First-principles data

Calculations on rock salt AlN with Sc on 41.7% of the cation sites (stress-free, one quasi-random Al28Sc20N48 cell) with PBEsol (remark: the same calculation in r2SCAN+rVV10 missed its lab check) yield a ΔE relative to wurtzite of -26.6 meV per formula unit.

Calculations on a zb-Al<sub>0.75</sub>Sc<sub>0.25</sub>N supercell with Ca substituted at 12.5% of the cation positions and 4.17% of the N positions emptied to compensate (σ = 0, single SQS configuration, Al<sub>30</sub>Sc<sub>12</sub>Ca<sub>6</sub>N<sub>46</sub>) with r2SCAN+rVV10 (remark: not checked against measurements) yield a ΔE relative to wurtzite of 124.4 meV per formula unit.

Calculations on lanthanum-doped zinc blende AlN, 8.33 at.% on the cation sublattice (σ = 0, single SQS configuration, Al<sub>44</sub>La<sub>4</sub>N<sub>48</sub>) with LDA (remark: not checked against measurements) yield a ΔE relative to wurtzite of 14.6 meV per formula unit.

Calculations on cation-deficient rocksalt AlN with 12.5% Hf and 4.17% compensating vacancies on the cation sublattice (σ = 0, single SQS configuration, Al<sub>40</sub>Hf<sub>6</sub>N<sub>48</sub>) with r²SCAN (remark: the same calculation in r2SCAN+rVV10 missed its lab check) yield a ΔE relative to wurtzite of 247.2 meV per formula unit.

With LDA, we obtain for boron-doped AlN, rocksalt phase, doping level 4.17% of cation sites (σ = 0, single SQS configuration, Al<sub>46</sub>B<sub>2</sub>N<sub>48</sub>) (remark: the same calculation in r2SCAN+rVV10 missed its lab check) a ΔE relative to wurtzite of 253.9 meV per formula unit.

With PBEsol, we obtain for cation-deficient rocksalt Al<sub>0.75</sub>Sc<sub>0.25</sub>N with 12.5% Si and 4.17% compensating vacancies on the cation sublattice (σ = 0, single SQS configuration, Al<sub>28</sub>Sc<sub>12</sub>Si<sub>6</sub>N<sub>48</sub>) (remark: the same calculation in r2SCAN+rVV10 missed its lab check) a ΔE relative to wurtzite of 114.0 meV per formula unit.

With PBEsol, we obtain for layered hexagonal (held flat) AlN with Sc on 41.7% of the cation sites, with the dopants confined to every second basal plane (stress-free, Al28Sc20N48 cell) (remark: not checked against measurements) a ΔE relative to wurtzite of 42.1 meV per formula unit.

With HSE06 on r2SCAN+rVV10 geometries, we obtain for Cd-doped layered hexagonal ZnO (16.7% of cation sites, layers held flat) (σ = 0, single SQS configuration, Zn<sub>40</sub>Cd<sub>8</sub>O<sub>48</sub>) (remark: not checked against measurements) a ΔE relative to wurtzite of 127.4 meV per formula unit.

Calculations on zinc-blende GaN co-doped with 2.08% Be on the cation sublattice and 2.08% O on the anion sublattice (σ = 0, single SQS configuration, Ga<sub>47</sub>BeN<sub>47</sub>O) with LDA (remark: not checked against measurements) yield a ΔE relative to wurtzite of 10.4 meV per formula unit.

With r2SCAN+rVV10, we obtain for AlN in the flat-layer P6_3/mmc-type hexagonal structure (planarity imposed), with Ca on 12.5% and Si on 12.5% of cation sites (σ = 0, single SQS configuration, Al<sub>36</sub>Ca<sub>6</sub>Si<sub>6</sub>N<sub>48</sub>) (remark: not checked against measurements) a ΔE relative to wurtzite of 273.6 meV per formula unit.

Calculations on zinc blende ZnO with Be on 16.7% of the cation sites (stress-free, one quasi-random Zn40Be8O48 cell) with PBEsol (remark: not checked against measurements) yield a ΔE relative to wurtzite of 9.9 meV per formula unit.

With r²SCAN, we obtain for rock salt AlN with Zn on 25% of the cation sites and W on 8.33% of the cation sites (stress-free, one quasi-random Al32Zn12W4N48 cell) (remark: the same calculation in r2SCAN+rVV10 missed its lab check) a ΔE relative to wurtzite of 340.5 meV per formula unit.